Computed values

With r2SCAN+rVV10//rev-vdW-DF2, we obtain for SiF adsorbed on Si-terminated HfSi(210) (axes b < c < a) (remark: the same calculation in rev-vdW-DF2 missed its lab check; some starts fell apart, so it may be short-lived) a formation energy E_f with respect to gaseous HF, SiH₄ and H₂ of -1.12 eV.

Calculations on a single interstitial Mo atom in a-Sc₂O₃ (charge +3, mean over cells' lowest sites) with r2SCAN meta-GGA (remark: this method missed its lab check; a learned potential made the glass) yield a nearest-neighbor distance of Mo of 2.06 angstrom.

Calculations on InAlP₂, P-4m2 phase, with 3.12% of P replaced by S (6.8 × 10^20 cm^-3) (ordered alloy, periodic array of neutral dopants, at the undoped r2SCAN lattice, no spin-orbit coupling) with LAK on r2SCAN geometries (remark: not checked against measurements; the sampled k-points may miss some valleys) yield an EF − E_CBM of 0.230 eV.

Calculations on the surface reaction (CH₃)₃CNH₂_ads → CH₃C(CH₂)(CH₃)NH₂_ads + H_ads on Ru(0001) with 7.9 × 10¹⁴ cm⁻² of preadsorbed CO (1.02 nm² cell) with harmonic transition-state theory on r2SCAN+rVV10//rev-vdW-DF2 (remark: the same calculation in rev-vdW-DF2 missed its lab check on clean surfaces' barriers; any barrier to entering the layer is left out; may be too fast, as any rise to the separated fragments isn't counted) yield a log10 γ (reaction probability per gas-phase collision with the surface, no blocking by the layer, 300 °C) of 0.0.

With PBEsol ΔSCF on r2SCAN+rVV10 geometries, we obtain for an N atom (bonded to 2 C and Zr, and to Si of the surface; one of 3 alike) of intact adsorbed Zr(NEtMe)4 on clean (0001) surface of β-Si₃N₄ (coverage 0.67 per nm²) (remark: its lab check passed, but had no case like this; the surface is metastable, as it has a lower form; partly dissociated, with a bond stretched by over 18%) a N 1s core-level binding energy (CLBE, from the surface's pre-adsorption vacuum level, aligned to one measured peak) of 404.65 eV and a N 1s binding energy shift relative to the substrate peak of 1.84 eV.

With HSE06 on r2SCAN geometries, we obtain for an O atom (bonded to 2 Ga and 1 Zn; 2.60 Å from the defect) at an O vacancy holding one H (charge -1; as H on metal; the missing O was bonded to 3 Ga; nearest metals Ga at 1.2 Å, Ga at 1.8 Å, Ga at 2.8 Å, Ga at 2.9 Å and Zn at 3.5 Å) in amorphous ternary oxide containing gallium and zinc in a mole ratio of 2 to 1 (remark: such values missed their lab check; a learned potential made the glass; metals trap two of the electrons) an electric quadrupole coupling constant C_Q of the O-17 nucleus of 6.06 MHz.

Calculations on an O atom (bonded to 4 Zn; 3.45 Å from the defect) at an O vacancy with one H 3.7 Å away (charge -1; as H on metal; the missing O was bonded to 1 In and 2 Zn; the metals nearest to the vacant site are Zn at 1.7 Å, In at 1.8 Å, Zn at 1.8 Å, Zn at 3.0 Å and In at 3.4 Å) in amorphous ternary oxide containing indium and zinc in a mole ratio of 2 to 1 with HSE06 on r2SCAN geometries (remark: such values missed their lab check; a learned potential made the glass; it may ionize in a larger cell; metals trap two of the electrons, and in HSE06 such forms are almost never as stable as charge +1) yield an electric quadrupole coupling constant C_Q of the O-17 nucleus of 3.18 MHz.

With TASK on r2SCAN geometries, we obtain for SiGe (F-43m) with Mg on 6.25% of the Si sites (1.5×10²¹ cm⁻³) (ordered alloy, periodic array of neutral dopants, at the undoped r2SCAN lattice, no spin-orbit coupling) (remark: not checked against measurements) an energy of the lowest VBM-derived level in the doped crystal relative to the undoped VBM of -0.838 eV, a SW of the lowest VBM sublevel of 20 %, an Ev(doped) − Ev(undoped) for the second-lowest sublevel of the split edge of 0.425 eV and a weight of the second-lowest split VBM level in the spectral function of 77 %.

Calculations on a Mg atom (in C7H9MgO3; bonded to C, and to 3 O of the surface) of the adsorbed product of the step O-Mg(EtCp)* + O3 → O-Mg(EtCpO3)* (earlier: Mg(EtCp)2 binds at O-H and loses EtCp as EtCpH) on α-cristobalite SiO₂(101) surface with 4.9 single silanol groups per nm² (coverage 0.61 per nm²) with r2SCAN ΔSCF on r2SCAN+rVV10 geometries (remark: not checked against measurements; the product may have lower forms) yield a core-level Mg 2p3/2 binding-energy shift (relative to Mg bonded to 10 C in gaseous Mg(EtCp)2) of -0.26 eV, an initial-state part of the Mg 2p3/2 shift (relative to Mg bonded to 10 C in gaseous Mg(EtCp)2) of 0.09 eV and a final-state (screening) part of the Mg 2p3/2 shift (relative to Mg bonded to 10 C in gaseous Mg(EtCp)2) of -0.35 eV.

Calculations on breaking of the Ge–F bond in Ge(OH)₃-F by HF plus H₃O⁺ in water (3 further explicit waters, etchant at 1 mol/L, its parts already together, associative path) with LC-ωPBE-D3(BJ)/SMD//B3LYP-D4 (remark: this method missed its lab check; the change with temperature is unreliable) yield a log10(k_Eyring/s⁻¹) per bond at 80 °C with 1 mol/L pre-associated etchant of 5.2.

Calculations on a complex of a Ti dopant on a Hf site and a Zr dopant on a Hf site in monoclinic HfO₂ (charge -1, spin 1/2, about C1 symmetry, nucleus: Zr with 7 O at 2.03 to 2.29 Å, part of the defect, 3.85 Å from the atom with the most spin) with DD-PBE0 on HSE06 geometries (remark: not checked against measurements) yield a CQ(⁹¹Zr) of -29.1 MHz.

Calculations on Si-Ge bond breaking by HF(aq) plus H₃O⁺(aq) in SiGe modeled as a Si(GeH₃)₃-GeH₃ cluster (3 further explicit waters, etchant at 1 mol/L, its parts already together, direct path with no adduct) with r2SCAN-D4/SMD//B3LYP-D4 (remark: this method missed its lab check; ωB97M-V's barriers for Ge and SiGe are far above those from measured etch rates) yield an activation free energy at 25 °C (largest rise from the reactants or any earlier minimum) of 150.8 kJ mol⁻¹ and a log10(k_Eyring/s⁻¹) per bond at 25 °C with 1 mol/L pre-associated etchant of -13.6.

Calculations on the band of the symmetric Mo-O stretch of O bonded to Mo (one mode per cell) at the reacting site before the step O-H* + O-MoO2Cl* → (O)2MoO2* + HCl (earlier: MoO2Cl2 binds at O-H and loses Cl as HCl) on fully passivated Si(100)-2×1 with one OH on each dimer atom along one side of the row and one H on each along the other (1.2 nm² cell) with rev-vdW-DF2 yield a harmonic normal-mode frequency of 970 cm-1.

Calculations on Zr migration by the vacancy mechanism in HfC (Fm-3m) (on Hf's site, paired with a vacancy of Hf) with optB86b-vdW on r2SCAN geometries (remark: the same calculation in r2SCAN missed its lab check; a lower path may be missing) yield a Q at fixed vacancy concentration of 4.76 eV.

With r2SCAN+rVV10//rev-vdW-DF2, we obtain for adsorbed CH₂OH on Ir(111) with preadsorbed CH₂CHCH₂ at 2.9 per nm² (1.03 nm² cell) (remark: the same calculation in rev-vdW-DF2 missed its lab check on clean surfaces) a formation energy E_f with respect to gaseous CH₄, H₂O and H₂ of 1.02 eV and a ΔE_ads relative to the clean surface (positive = weaker adsorption) of 0.34 eV.

With r2SCAN meta-GGA, we obtain for interstitial Si near the interface of HfO2/SiO2 on Si(001) (2.5 Å into the amorphous HfO2 from interface 2, the first interface of SiO2 with HfO2, bonded to 1 Hf + 3 O at charge +2, bonded to 1 Hf + 3 O at charge 0, Fermi level at the VBM of Si, against Si) (remark: one site in one model; not checked against measurements) a defect formation energy in charge state +1 of 1.42 eV.

Calculations on InSb (F-43m) at a substitutional Sn doping level of 9.0×10²⁰ cm⁻³ (In-site dopant fraction x = 6.25%) (periodic array of neutral dopants, at the undoped r2SCAN+rVV10 lattice, no spin-orbit coupling) with TASK on r2SCAN geometries (remark: not checked against measurements) yield a doping-induced valence band edge shift (aligned at the host cores) of -0.062 eV, a Bloch character retained by the valence band edge of 99 %, a Sn-projected weight of the valence-band edge of 1.0 %, a change in CBM energy due to doping, with the host atom cores as reference of -0.203 eV, an unfolded weight at the conduction band edge Ec of 94 % and a fraction of the conduction band edge state on tin of 5.2 %.

With LAK on r2SCAN geometries, we obtain for a Zn atom (bonded to 4 O; 3.84 Å from the defect) at an O vacancy (charge 0; the missing O was bonded to 3 In and 1 Zn; nearest metals In at 1.7 Å, Zn at 1.8 Å, In at 2.1 Å, In at 2.6 Å and Zn at 3.5 Å) in amorphous multicomponent oxide with In, Ga and Zn cations in a mole ratio of 2:1:2 (remark: such values missed their lab check; a learned potential made the glass) a ⁶⁷Zn quadrupolar coupling constant C_Q of -24.5 MHz.

With HSE06 ΔSCF on r2SCAN+rVV10 geometries, we obtain for an N atom (bonded to 2 C and Hf) of intact adsorbed HfCp(NMe2)3 on pristine monoclinic ZrO₂(1̄11) (coverage 0.75 per nm²) (remark: not checked against measurements) a core-level N 1s binding-energy shift relative to N bonded to 2 C and Hf in gaseous HfCp(NMe2)3, a mean over 3 such atoms of -0.38 eV.

Calculations on a Ga atom (bonded to 4 O; to 5 O without the defect; 3.24 Å from the defect) at two interstitial H from a split H2 (charge 0; as one H on metal and a hydroxyl; the metals nearest to either H are In at 1.7 Å, Ga at 2.5 Å, In at 2.7 Å, In at 2.8 Å and In at 3.0 Å) in amorphous ternary oxide containing indium and gallium in a mole ratio of 2 to 1 with HSE06 on r2SCAN geometries (remark: such values missed their lab check; a learned potential made the glass) yield a gallium-71 quadrupolar coupling C_Q of 12.8 MHz.

With HISS, we obtain for a complex of a Ca dopant on an Al site and an Al monovacancy in wurtzite AlN (net spin 2 μB at charge -2 and 1 μB at charge -3, in a metastable form at charge -2) (remark: the pair isn't bound at some charges; such barriers missed their lab check, and real ones can be far lower) a non-radiative electron-capture barrier by Marcus theory, starting from charge state -2 of 1.92 eV and a Marcus barrier for hole capture in charge state -3 of 1.42 eV.

Calculations on an O atom (neighbours Ga at 1.86 Å (which has 4 O), Zn at 2.01 Å (3 O), Zn at 2.04 Å (4 O), In at 2.56 Å (6 O); 2.45 Å from the defect) at an O vacancy (charge +2; the missing O was bonded to 2 Ga and 2 Zn; nearest metals Zn at 2.1 Å, Ga at 2.3 Å, Ga at 2.4 Å, Zn at 2.4 Å and Ga at 2.9 Å) in amorphous InGaZnO4 of low density (5.53 g/cm³) (1 eV broadening, energy scale calibrated to ZnO's measured peak) with r2SCAN with a full core hole (remark: such values missed their lab check; a learned potential made the glass) yield a photon energy at which the O K-edge absorption cross section first reaches 0.25 Mb of 531.58 eV, a center of gravity of the O K-edge absorption from 528 to 548 eV of 538.39 eV, an energy position of peak 1 of 2 in the O K-edge X-ray absorption near-edge structure of 534.4 eV and an E_peak (O K-edge XAS, 2nd of 2 peaks) of 539.2 eV.

Calculations on Ga_Si defect near the interface between amorphous SiO₂ and the amorphous InGaZnO₄ beneath it (1.0 Å into the amorphous SiO2 from interface 2, at a site bonded to 4 O) with HSE06 hybrid DFT (remark: one site in one model; a metastable level; this method missed its lab check) yield a Fermi level above the amorphous InGaZnO₄ VBM at which charge states 0 and -1 have equal formation energy of 0.64 eV, a trap depth below the conduction band of amorphous InGaZnO₄, 0/-1 transition of 1.98 eV, a Fermi level above the amorphous SiO₂ VBM at which charge states 0 and -1 have equal formation energy of 1.73 eV and a trap depth below the conduction band of amorphous SiO₂, 0/-1 transition of 5.74 eV.

With r2SCAN meta-GGA, we obtain for the As_Ga defect near the Al₂O₃/In₀.₅Ga₀.₅As(001) interface with cation termination (9.3 Å into the In0.5Ga0.5As from interface 2, the lower cation-terminated (001) face of In0.5Ga0.5As against Al2O3, at a site bonded to 4 As, Fermi level at the VBM of In0.5Ga0.5As, against grey As and α-Ga) (remark: one site in one model; not checked against measurements) a defect formation energy in charge state +2 of 2.07 eV, a defect formation energy in charge state +1 of 1.95 eV and a defect formation energy in charge state 0 of 2.17 eV.

With r2SCAN meta-GGA, we obtain for an O atom (bonded to 1 In and 3 Zn; 3.64 Å from the defect) at an O vacancy (charge +2; the missing O was bonded to 1 In and 3 Zn; nearest metals Zn at 2.2 Å, Zn at 2.4 Å, Zn at 2.4 Å, In at 2.6 Å and Zn at 3.1 Å) in amorphous In-Zn oxide (In:Zn = 1:3) (remark: not checked against measurements; a learned potential made the glass; without the cell's charged background, about 0.2 eV higher per unit of positive charge; with the core hole its sign may differ) an O 1s binding energy shift without final-state effects, relative to the O average in the defect-free film of -0.18 eV and an initial-state O 1s core-level binding energy shift relative to the same atom in the defect-free structure of -0.15 eV.

With r2SCAN with a full core hole, we obtain for an O atom (neighbours Ga at 1.91 Å (which has 4 O), Ga at 1.92 Å (4 O), In at 2.26 Å (5 O); 1.64 Å from the defect) at an O vacancy (charge +2; the missing O was bonded to 3 Ga; nearest metals Ga at 1.9 Å, Ga at 2.1 Å, Ga at 2.4 Å, Ga at 3.1 Å and In at 3.3 Å) in amorphous In-Ga oxide (In:Ga = 1:2) (1 eV broadening, energy scale calibrated to ZnO's measured peak) (remark: not checked against measurements; a learned potential made the glass) a σ_peak (O K-edge absorption, 1st of 3 peaks) of 1.54 Mb, an O K-edge absorption cross section at the 2nd of 3 peaks of 0.81 Mb and an O K-edge XAS peak height (absolute cross section, 3rd of 3 peaks) of 0.36 Mb.

Calculations on a single Fe adatom at a type-A step edge (square microfacet) of Pt(111) with transition-state theory on PBEsol (remark: the same calculation in r2SCAN+rVV10 missed its lab check on barriers) yield an edge-diffusion jump rate per path along the base of the step at 25 °C of 0.018 s⁻¹, an edge-diffusion jump rate per path along the base of the step at 100 °C of 15 s⁻¹, an edge-diffusion jump rate per path along the base of the step at 250 °C of 33000 s⁻¹ and an edge-diffusion jump rate per path along the base of the step at 400 °C of 2.3e+06 s⁻¹.

With PW6B95-D3(BJ)//ωB97X-D3(BJ), we obtain for the reactant complex of the gas-phase protolysis In(CH3)3 + (CH3)2NNH2 → In(CH3N(CH3)NH)(CH3)2 + CH4 (singlet) (remark: not checked against measurements) a H_rel (298 K, separated reactants as zero) of -68.2 kJ mol⁻¹.

With harmonic transition-state theory on r2SCAN+rVV10//rev-vdW-DF2, we obtain for the reaction (Cp)* → cyclo[CCHCHCHCH]* + H* on Al-terminated RuAl(100) precovered with 3.7 I per nm² (1.07 nm² cell) (remark: the same calculation in rev-vdW-DF2 missed its lab check on clean surfaces' barriers) a log10 k_fwd (s⁻¹) at 200 °C of -8.5, a log10 k_fwd (s⁻¹) at 300 °C of -4.8, a log10 k_fwd (s⁻¹) at 400 °C of -2.2 and a log10 of the site-normalized backward rate constant in s⁻¹ at unit coverages, 300 °C of -0.5.

Calculations on polar orthorhombic (Pca21) Hf0.5Zr0.5O2 with Ce on 12.5% of the cation sites ((001) film at -2% biaxial strain, one quasi-random Hf14Zr14Ce4O64 cell, lowest unconstrained path found for polarization reversal in 32 formula units) with HSE06 on r2SCAN+rVV10 geometries yield a calculated band gap (at the transition state) of 4.03 eV.

Calculations on the reaction AlH(N(CH3)2)2* → AlH(N(CH3)2)* + N(CH3)2* on Al-terminated NiAl(100) with RPBE//rev-vdW-DF2 (remark: this method puts whole depositions too far uphill) yield an energy of reaction with all species adsorbed separately of 0.00 eV.

Calculations on an O atom (neighbours Ga at 1.83 Å (which has 4 O), Zn at 1.85 Å (3 O), Zn at 2.01 Å (4 O); 2.59 Å from the defect) at an O vacancy (charge 0; the missing O was bonded to 2 Ga and 1 Zn; nearest metals Ga at 1.5 Å, Ga at 1.6 Å, Zn at 2.4 Å, Ga at 3.3 Å and Zn at 3.5 Å) in amorphous In-Ga-Zn oxide (In:Ga:Zn = 1:3:6) with r2SCAN meta-GGA (remark: such values missed their lab check; a learned potential made the glass) yield an electric quadrupole coupling constant C_Q of the O-17 nucleus of 4.52 MHz and an EFG asymmetry parameter η of 0.49.